Compound  Symmetry  System  Method  Enthalpy of formation [eV atom⁻¹]  experiment
ordered K$_{0.25}$Li$_{0.75}$Br  P6$_3$mc, hexagonal  -  r2SCAN meta-GGA  -1.75  -
AlF$_3$ (aluminum fluoride)  R32, rhombohedral  -  r2SCAN meta-GGA  -3.71  formation enthalpy -1510.4 kJ/mol (D0_14 type, 298 K)
HgPt$_3$O$_6$  Cmmm, orthorhombic  -  r2SCAN meta-GGA  -0.63  -
YGaSi  I$\bar{4}$m2, tetragonal  -  r2SCAN meta-GGA  -0.72  -
Li2Y3Mn2Te8  R-3m  -  DFT (PBE)  -0.82  -
V$_2$O$_5$ (vanadium pentoxide)  Fdd2, orthorhombic  -  r2SCAN+U  -2.24  V2O5 (Pmmn): formation enthalpy -1552 kJ/mol (298 K)
Zr$_6$Ta$_3$Mo$_2$C$_9$  R$\bar{3}$m, rhombohedral  no spin  r2SCAN meta-GGA  -0.78  -
yavapaiite-type BaMo(PO$_4$)$_2$  -  -  r2SCAN+U  -2.70  -
CsUTaO$_6$  Imma, orthorhombic  -  r2SCAN meta-GGA  -3.09  -
Be$_2$ScAlO$_5$  Cc, monoclinic  -  DFT (PBE)  -2.90  -
WTeCl7  C2/m  -  r2SCAN+rVV10  -0.90  -
K$_2$CdO$_2$  I4/mmm, tetragonal  -  r2SCAN+rVV10  -1.27  -